- MnRh₄Zn₃ (Pmmm, no. 47): r2SCAN meta-GGA reflectance at 450 nm 53 %, reflectance at 550 nm 51 %, reflectance at 633 nm 53 %, reflectance at 650 nm 53 %
- GaPd₆Sn₂ (P6̄2m, no. 189): r2SCAN meta-GGA reflectance at 450 nm 55 %, reflectance at 550 nm 58 %, reflectance at 633 nm 51 %, reflectance at 650 nm 50 %